Calculated properties

GGA-PBEsol gives H diffusion along the (10-11)[1-210] symmetric tilt grain boundary in hcp Ru (remark: the same calculation in r2SCAN missed its lab check) a segregation energy from its most stable site in bulk Ru (negative if bound) of -0.07 eV. HSE gives the point defect Pt_i in beta-Ga2O3 in C2/m, No. 12 a distance from the Pt atom to its nearest neighbour, O (charge +4) of 1.97 Å, a distance from the Pt atom to its nearest neighbour, O (charge +2) of 1.96 Å and a distance from the Pt atom to its nearest neighbour, O (charge 0) of 1.96 Å. r2SCAN+rVV10 predicts that a slab model of the orthorhombic Pca21 ZrO2 (101) surface (free-standing, 8 cation layers) (P_s along c, 1 × (NH2⁻ on the + face, H⁺ on the − face) adsorbed per cell of area 37 Å²) (remark: not checked against measurements) has an effective coordination number in cation layer 1 (counted from the polarization's positive face) of 5.3, an effective coordination number in cation layer 2 (counted from the polarization's positive face) of 6.4, an effective coordination number in cation layer 3 (counted from the polarization's positive face) of 6.8, an effective coordination number in cation layer 4 (counted from the polarization's positive face) of 6.7, an effective coordination number in cation layer 5 (counted from the polarization's positive face) of 6.7 and an effective coordination number in cation layer 6 (counted from the polarization's positive face) of 6.8. RPBE on r2SCAN geometries predicts that the point defect Mn_i in cubic TaC in Fm-3m, No. 225 has a magnetic moment of Mn of 1.03 μB. r2SCAN+rVV10 predicts that monoclinic (P21/c) Hf0.5Zr0.5O2 with Gd on 12.5% of the cation sites and compensating vacancies on 3.12% of the O sites (clamped to the polar phase's (001) plane at -2% biaxial strain, in its own lowest orientation, one quasi-random Hf14Zr14Gd4O62 cell) has a density of 8.129 g/cm³ and an effective polar phonon frequency of 350 cm-1. r²SCAN gives a Ga atom (neighbours O at 1.89, 1.96, 1.98 and 2.08 Å; H at 1.63 Å; nearest metal Ga at 2.96 Å; 1.63 Å from the defect) at an O vacancy holding one H (charge -1; as H on metal; the missing O was bonded to 1 Ga and 3 Zn; nearest metals Zn at 1.5 Å, Zn at 1.6 Å, Zn at 1.8 Å, Zn at 2.0 Å and Zn at 3.3 Å) in amorphous Ga-Zn oxide (Ga:Zn = 1:2) (remark: such values missed their lab check; a learned potential made the glass; metals trap two of the electrons, and in HSE06 such forms are almost never as stable as charge +1) a quadrupole coupling C_Q of ⁷¹Ga of -25.6 MHz and a field-gradient asymmetry η of 0.62. ωB97M-V/SMD//B3LYP-D4 gives the first intermediate in the aqueous cleavage of the Si-N bond of Si(NHSiH3)(NH2)2-NHSiH3 (a cluster model of silicon nitride) by F⁻ (3 further explicit waters, etchant at 1 mol/L, associative path; at this point: adduct) a Si-N Wiberg bond order (bond to the leaving group) of 0.72, an intrinsic atomic orbital charge on the central Si of 1.73 e, an intrinsic atomic orbital charge on the leaving N of -1.18 e and a Si-F Wiberg bond order (new bond) of 0.37. CCSD(T)//ωB97X-D3(BJ) predicts that gaseous TiClI (name: chloroiodotitanium) (remark: not checked against measurements; a ground state's spin is unsure; probably a little low, as the bonds to iodine come out too short) has an anion vertical detachment energy of 1.52 eV. PBEsol ΔSCF on r2SCAN+rVV10 geometries gives an O atom (bonded to C; one of 2 alike) of intact adsorbed CoCp(CO)2 on bare, unpassivated (110) NiAl (coverage 1.08 × 10¹⁴ cm⁻²) (remark: its lab check passed, but had no case like this) a core-level O 1s binding energy (from the Fermi level, calibrated to one measured line) of 531.38 eV. RPBE gives the (101)[010] symmetric tilt GB of θ-CuAl2 with an interstitial N solute (Γ = 1/0.92 atoms/nm²) (remark: not checked against measurements; a lower structure of the clean boundary exists) a segregation energy from an interstitial site in bulk CuAl2 (negative if bound) (most stable site) of -0.47 eV. rev-vdW-DF2 predicts that *CH3NH2 → *CH3NH + *H on the Co/Si-terminated CoSi2(110) facet (remark: this method missed its lab check) has an activation barrier from the adsorbed reactant of 0.91 eV and an energy of the transition state relative to the gas-phase reactant of -0.30 eV. r2SCAN-D4//ωB97X-D3(BJ) predicts that the gas-phase dissociative electron attachment e⁻ + IrO2(OH) → IrO2⁻ + OH (remark: not checked against measurements) has a thermochemical threshold energy at 0 K of 0.36 eV. rev-vdW-DF2//r2SCAN+rVV10 gives the reaction O-H* + Ru(EtCp)(NC4H4) → O-Ru(NC4H4)* + EtCpH (Ru(EtCp)(NC4H4) = (ethylcyclopentadienyl)(pyrrolyl)ruthenium) on OH-terminated amorphous Al2O3 (7.2 OH nm⁻²) (1.11 nm² surface unit cell) (remark: not checked against measurements; one patch of a glass that a learned potential made; the slab has a lower form) a reaction energy (from the separated reactants to the adsorbed products) of 0.23 eV, a reaction energy (from the separated reactants to the separated products) of 1.88 eV, a reaction energy (from the separated reactants to the separated products, with the surface annealed) of 1.49 eV and a desorption energy of the gaseous product of 1.64 eV. PBEsol at r2SCAN's lattice predicts that the B_C–C_i center in 4H-SiC (4H polytype, charge -1, Cs symmetry, local vibrational mode: the 3rd highest of 3 found about its light atoms, in a phonon gap) (remark: its lab check passed, but had no case like this) has a harmonic wavenumber of 635 cm-1. r2SCAN + spin-orbit coupling predicts that tetragonal Os2LuSi2 in I4/mmm, No. 139 (geometry optimized at the r²SCAN level) has a mean Fermi velocity of 5.04 ×10⁵ m/s. r2SCAN+rVV10//rev-vdW-DF2 gives AlH2(N(CH3)2) adsorption on Al-terminated RuAl(100) (remark: the same calculation in rev-vdW-DF2 missed its lab check on binding energies) a harmonic free energy of adsorption at 10 Pa (200 °C) of -1.53 eV, a harmonic free energy of adsorption at 10 Pa (300 °C) of -1.25 eV and a harmonic free energy of adsorption at 10 Pa (400 °C) of -0.96 eV. r2SCAN+rVV10 predicts that a loss peak (mostly the O-H stretch of OH bonded to three In) in the infrared difference spectrum (after less before, reacting groups only, field normal to the surface, 20 cm-1 line width) of the step O-H* + HfCl4 → O-HfCl3* + HCl on hydroxylated cubic bixbyite In2O3(111) at a bridging OH coverage of 3.4 per nm² (1.8 nm² supercell) (remark: such values missed their lab check in r2SCAN+rVV10; the product may have lower forms) has a harmonic wavenumber of 3785 cm-1. HSE06 on r2SCAN geometries gives an H atom (of a hydroxyl; nearest O at 0.968 and 2.54 Å; its O has Zn at 2.01 Å (which has 4 O), Zn at 2.06 Å (4 O), In at 2.34 Å (6 O)) at interstitial H (charge -1; as a hydroxyl; nearest metals Zn at 2.6 Å, Zn at 2.7 Å, Zn at 2.8 Å, In at 2.9 Å and In at 3.3 Å) in amorphous InGaZnO4 (cooled at 270 K/ps) (remark: such values missed their lab check, which had only other elements; a learned potential made the glass; metals trap two of the electrons, and in HSE06 such forms are almost never as stable as charge +1; includes a lasting rearrangement of the glass) a quadrupole coupling C_Q of ²H of 0.293 MHz and a field-gradient asymmetry η of 0.04. r²SCAN predicts that an interstitial H2 molecule in a-InGaZnO of composition In:Ga:Zn = 2:1:3 (remark: a learned potential made the glass; not checked against measurements) has a standard deviation over sites beside voids of the lowest single-hop barrier (charge 0, from H2 to one H on metal and a hydroxyl) of 0.20 eV and a standard deviation over sites beside voids of the lowest single-hop barrier (charge 0, H2 moves to another place) of 0.36 eV. RPBE + transition-state theory with r2SCAN vibrations predicts that the silicon vacancy defect on the (011)-oriented surface of MnP-type RhSi terminated by Si atoms (ideal surface with the energetically preferred termination) (remark: the same calculation in r2SCAN missed its lab check on pure metals' adatoms) has a log10 of the defect's own diffusion coefficient in cm²/s at 300 °C (along [100]) of -20.1, a log10 of the surface mass-transport diffusivity δD in cm³/s at 100 °C (along [100], stoichiometric crystal) of -53.2, a log10 of the surface mass-transport diffusivity δD in cm³/s at 300 °C (along [100], stoichiometric crystal) of -37.3 and a log10 of the surface mass-transport diffusivity δD in cm³/s at 400 °C (along [100], stoichiometric crystal) of -32.9. LC-ωPBE-D3(BJ)/SMD//B3LYP-D4 gives the aqueous oxidation of the Si-Si bond of SiH3-SiH3 (a cluster model of silicon) by peracetic acid (one-step oxidation, [etchant] = 1 M, 3 extra explicit H2O) (remark: this method missed its lab check) a Gibbs energy of the reactant complex relative to the separated reactants (25 °C) of 22.0 kJ/mol, a Gibbs energy of the transition state relative to the separated reactants (2 Si-O bonds form, Si-Si breaks, O-O breaks and H transfer, 25 °C) of 135.6 kJ/mol and a Gibbs energy of the product complex relative to the separated reactants (25 °C) of -473.7 kJ/mol. r²SCAN predicts that an interstitial O2 molecule in amorphous In-Ga-Zn oxide (In:Ga:Zn = 2:1:2) (at a site beside a void where it rests at charge 0 as a triplet O2 molecule, with O bonded to Zn at 2.36 Å, and O bonded to no metal, Fermi level at the conduction band minimum, against O2 gas) (remark: a learned potential made the glass; not checked against measurements, and a related check on crystals missed; without dispersion; one site in one model) has a formation energy (charge 0) of 0.85 eV and a formation energy (charge -2) of 0.80 eV. r2SCAN+rVV10 gives Zn/Zn(1 ML)/Cu(100) with the overlayer pseudomorphic, single adatom (remark: not checked against measurements; the added element's arrangement is assumed) a hopping diffusion barrier in the easiest direction of 0.254 eV and a barrier for exchange with a surface atom of 0.108 eV. GGA-PBEsol gives W-site Ag impurity at the mixed dislocation (b = 1/2⟨111⟩, character angle 71°) in cubic W in Im-3m, No. 229 (Burgers vector b = 1/2⟨111⟩, ξ = ⟨111⟩, glide on (110), linear defect density of 1 per 8.2 Å) a distance from Ag to its nearest atom (at the core) of 2.66 Å, a Löwdin charge of Ag (at the core) of 0.57 e, a distance of its best site from the core's centre of 2.2 Å and an excess Voronoi volume of its best site in the clean core of 13.0 %.